Simulation summary

4H-carborundum in P63mc, #186, N_i–P_Si pair, 4H polytype, charge +1, C1 symmetry, local vibrational mode: the highest of 4, mainly a stretch of C-N / r²SCAN / ν_harm(¹⁵N) − ν_harm(¹⁴N) for isotopic substitution of the defect N: -21.1 1/cm / change in harmonic vibrational frequency when carbon-13 replaces one carbon-12 atom 1.36 Å from the defect's nitrogen: -27.7 1/cm
hexagonal lanthanum(III) oxide, Ge_La–Al_La pair, charge -1, C1 but nearly Cs symmetry, local vibrational mode: the highest of 4, mainly a stretch of O-Al / r²SCAN (remark: its lab check passed, but had no case like this) / harmonic isotopic shift on replacing ¹⁶O with ¹⁸O at a site 1.77 Å from the defect's Al: -18.6 1/cm
ZB gallium monoarsenide, Li_i–C_As pair, charge 0, C3v symmetry, local vibrational mode: the 3rd highest of 4, 2-fold degenerate / r²SCAN / Δω_harm (⁷Li → ⁶Li at the defect): 29.1 1/cm
wurtzite GaN in P63mc, B on Ga's site next to Mg on Ga's site, charge 0, C1 symmetry, local vibrational mode: the 7th highest of 9, in a phonon gap / r²SCAN (remark: its lab check passed, but had no case like this) / Δω_harm (¹¹B→¹⁰B at defect B): 4.0 1/cm
zinc-blende CdTe in F-43m, interstitial H next to interstitial H, charge 0, D2d symmetry, local vibrational mode: the 2nd highest of 5, mainly a rattling of the whole H2 molecule, 2-fold degenerate / r²SCAN / Δω_harm (H → D at both defect H atoms): -139.5 1/cm / harmonic H/D frequency ratio with both H atoms of the defect replaced by D: 1.410
zinc-blende indium monophosphide, V_In–Si_In pair, charge -1, C1 symmetry, local vibrational mode: the highest of 7, mainly a stretch of P-Si / r²SCAN (remark: a nearby empty level may soften the modes too much) / isotopic shift Δν in the harmonic approximation (³⁰Si relative to ²⁸Si at the Si atom of the defect): -9.2 1/cm
α-quartz GeO2 in P3121, B on Ge's site, charge -1, C2 symmetry, local vibrational mode: the highest of 4, in a phonon gap / r²SCAN (remark: its lab check passed, but had no case like this) / Δω_harm (¹¹B→¹⁰B at defect B): 16.7 1/cm